{"formula": "magnesium manganese fluoride MgMnF5", "sg": "P2_1/c, #14", "xc": "r²SCAN+SOC", "orbital moments (spins along b, Mn) [μB]": -0.007}
{"formula": "manganese iron phosphide MnFeP2", "sg": "Pmc2_1, #26", "xc": "r²SCAN+SOC", "orbital moments (spins along a, Mn) [μB]": 0.023, "orbital moments (spins along a, Fe) [μB]": 0.027, "orbital moments (spins along c, Mn) [μB]": 0.014, "orbital moments (spins along c, Fe) [μB]": 0.021}
{"formula": "Fe6ZnInN2", "sg": "R-3m", "xc": "r²SCAN+SOC", "orbital moments (spins along c, In) [μB]": -0.005}
{"formula": "TlCrTe2", "sg": "P-3m1", "xc": "r²SCAN+SOC", "orbital moments (spins along c, Tl) [μB]": 0.014, "orbital moments (spins along c, Cr) [μB]": 0.023, "orbital moments (spins along c, Te) [μB]": 0.019, "orbital moments (spins along a, Cr) [μB]": 0.017, "orbital moments (spins along a, Te) [μB]": 0.016}
{"formula": "LaFeO3", "sg": "Imma", "xc": "r²SCAN+SOC", "orbital moments (spins along c, Fe) [μB]": 0.018, "orbital moments (spins along b, Fe) [μB]": 0.017}
{"formula": "manganese(IV) fluoride (MnF4)", "sg": "I4_1md, #109", "xc": "r²SCAN+SOC", "orbital moments (spins along a, Mn) [μB]": -0.015}
{"formula": "scandium iron zinc boride Sc2Fe5ZnB2", "sg": "P4/mbm, #127", "xc": "r²SCAN+SOC", "orbital moments (spins along c, Sc) [μB]": -0.009, "orbital moments (spins along c, B) [μB]": -0.001, "orbital moments (spins along a, Sc) [μB]": -0.012, "orbital moments (spins along a, B) [μB]": -0.003}
{"formula": "manganese copper zinc carbide Mn4CuZnC2", "sg": "P-6m2, #187", "xc": "r²SCAN+SOC", "orbital moments (spins along c, Zn) [μB]": -0.002, "orbital moments (spins along a, Zn) [μB]": -0.002}
{"formula": "lanthanum manganese silicide LaMn4Si2", "sg": "Cmmm, #65", "xc": "r²SCAN+SOC", "orbital moments (spins along c, La) [μB]": -0.010, "orbital moments (spins along a, La) [μB]": -0.010}
{"formula": "intermetallic Ti2MnCo", "sg": "P4/mmm, #123", "xc": "r²SCAN+SOC", "orbital moments (spins along b, Ti) [μB]": -0.006, "orbital moments (spins along b, Co) [μB]": 0.034}
{"formula": "lanthanum chromium silicide La2CrSi2", "sg": "C2/m, #12", "xc": "r²SCAN+SOC", "orbital moments (spins along [1 0 −0.30], Cr) [μB]": -0.026}
{"formula": "manganese rhodium silicide Mn2RhSi", "sg": "I-4m2, #119", "xc": "r²SCAN+SOC", "orbital moments (spins along [1 0 0.39], Rh) [μB]": 0.006}
{"formula": "intermetallic ZrTi5Co6", "sg": "Cmmm, #65", "xc": "r²SCAN+SOC", "orbital moments (spins along a, Zr) [μB]": -0.006}
{"formula": "Ni4IrPt4", "sg": "I4/mmm", "xc": "r²SCAN+SOC", "orbital moments (spins along c, Ni) [μB]": 0.039, "orbital moments (spins along c, Ir) [μB]": 0.136, "orbital moments (spins along c, Pt) [μB]": 0.097, "orbital moments (spins along a, Ni) [μB]": 0.004, "orbital moments (spins along a, Ir) [μB]": 0.209, "orbital moments (spins along a, Pt) [μB]": 0.106}
{"formula": "Cr2AsN", "sg": "Pmmn, #59", "xc": "r²SCAN+SOC", "orbital moments (spins along a, Cr) [μB]": -0.010, "orbital moments (spins along c, Cr) [μB]": -0.010}
{"formula": "thallium indium vanadium chloride Tl2InVCl6", "sg": "P-1, #2", "xc": "r²SCAN+SOC", "orbital moments (spins along [0.48 0.21 1], V) [μB]": -0.035, "orbital moments (spins along [−0.29 1 −0.39], V) [μB]": -0.033}
{"formula": "intermetallic Nb2CrPd9", "sg": "P4/mmm, #123", "xc": "r²SCAN+SOC", "orbital moments (spins along c, Cr) [μB]": 0.006, "orbital moments (spins along a, Cr) [μB]": 0.003}
{"formula": "intermetallic MnFe14Ga", "sg": "Cmmm, #65", "xc": "r²SCAN+SOC", "orbital moments (spins along b, Mn) [μB]": 0.000, "orbital moments (spins along c, Mn) [μB]": 0.003}
{"formula": "MnGa2I2Cl6", "sg": "C2/m", "xc": "r²SCAN+SOC", "orbital moments (spins along [−0.52 0 1], Mn) [μB]": 0.004, "orbital moments (spins along b, Mn) [μB]": 0.005}
{"formula": "intermetallic Hf4MnRu3", "sg": "Pmmm, #47", "xc": "r²SCAN+SOC", "orbital moments (spins along c, Mn) [μB]": 0.010}
{"formula": "potassium manganese hydride K3MnH5", "sg": "I4/mcm, #140", "xc": "r²SCAN+SOC", "orbital moments (spins along c, Mn) [μB]": 0.002, "orbital moments (spins along a, Mn) [μB]": 0.003}
{"formula": "yttrium manganese germanide YMn3Ge2", "sg": "P6_3/mmc, #194", "xc": "r²SCAN+SOC", "orbital moments (spins along c, Y) [μB]": -0.007, "orbital moments (spins along a, Y) [μB]": -0.004}
{"formula": "Ti3Cr2Si3", "sg": "P63/mcm", "xc": "r²SCAN+SOC", "orbital moments (spins along c, Cr) [μB]": -0.001, "orbital moments (spins along a, Cr) [μB]": -0.004}
{"formula": "intermetallic Fe3Pd", "sg": "P4/mmm, #123", "xc": "r²SCAN+SOC", "orbital moments (spins along c, Pd) [μB]": 0.040, "orbital moments (spins along [1 −1 0], Pd) [μB]": 0.043}
{"formula": "intermetallic Co3AuAl4", "sg": "P4/mmm, #123", "xc": "r²SCAN+SOC", "orbital moments (spins along c, Au) [μB]": 0.015, "orbital moments (spins along c, Al) [μB]": -0.003, "orbital moments (spins along a, Al) [μB]": -0.003}
{"formula": "intermetallic Fe2MnGa", "sg": "I4/mmm, #139", "xc": "r²SCAN+SOC", "orbital moments (spins along c, Fe) [μB]": 0.050, "orbital moments (spins along c, Mn) [μB]": 0.010, "orbital moments (spins along c, Ga) [μB]": -0.002, "orbital moments (spins along a, Fe) [μB]": 0.058, "orbital moments (spins along a, Mn) [μB]": 0.017, "orbital moments (spins along a, Ga) [μB]": 0.000}
{"formula": "intermetallic NiPt5", "sg": "P-62m, #189", "xc": "r²SCAN+SOC", "orbital moments (spins along c, Ni) [μB]": 0.006, "orbital moments (spins along a, Ni) [μB]": 0.022}
{"formula": "rubidium manganese indium bromide Rb3MnIn3Br8", "sg": "R-3m, #166", "xc": "r²SCAN+SOC", "orbital moments (spins along c, Mn) [μB]": 0.013, "orbital moments (spins along a, Mn) [μB]": 0.012}
{"formula": "GdYCu2O2Te2", "sg": "P4mm, #99", "xc": "r²SCAN+SOC", "orbital moments (spins along c, Gd) [μB]": 0.021, "orbital moments (spins along a, Gd) [μB]": 0.019}
{"formula": "intermetallic MoFe3Pt4", "sg": "Pmma, #51", "xc": "r²SCAN+SOC", "orbital moments (spins along a, Mo) [μB]": -0.015}
{"formula": "intermetallic Zr2CoNi9", "sg": "P4/mmm, #123", "xc": "r²SCAN+SOC", "orbital moments (spins along c, Zr) [μB]": -0.002, "orbital moments (spins along a, Zr) [μB]": -0.002}
{"formula": "sodium scandium chromium oxide Na4Sc3CrO8", "sg": "R-3m, #166", "xc": "r²SCAN+SOC", "orbital moments (spins along [−0.07 −0.14 1], Cr) [μB]": -0.025}